Simulation summary

r²SCAN run on CSi9 (space group Cm), -3.6% uniaxial strain along [001], other dimensions held (remark: doubtful) finished: DOS within ~0.2 eV of EF = 0.025 states/eV per atom
GGA-PBEsol run on SrCaTi2O6 (space group Cmcm), -2.25% biaxial strain in the (010) plane, other dimensions held finished: mean in-plane stress (negative in compression) = -10.02 GPa
PET-OMAD-S (machine-learned potential) run on Ta3AlC2 MAX phase, under biaxial strain of +2% in the (0001) plane, other dimensions fixed finished: E(ε) − E(0) = 14.17 meV per atom, mean in-plane stress (negative in compression) = 8.242 GPa
GGA-PBE run on Zr3CN2 (space group Immm), -2% uniaxial strain along [001] finished: volume per atom = 12.4 A^3/atom
DFT-LDA run on Ti8CN3 (space group C222), (001) in-plane biaxial strain of +2.4% finished: DOS within ~0.4 eV of EF = 0.509 states/eV per atom, E(ε) − E(0) = 13.34 meV per atom, mean in-plane stress (negative in compression) = 7.138 GPa
GGA-PBEsol run on Sn2SiN4 (space group Fd-3m) finished: volume per atom = 11.4 A^3/atom
GGA-PBEsol run on TiWCN (space group P3m1) finished: volume per atom = 10.0 A^3/atom
HSE run on Cu2GaAlO4 (space group P2/m), lattice fixed to that of Cu2InAlO4 finished: computed smallest valence-to-conduction band gap at the same k-point = 2.600 eV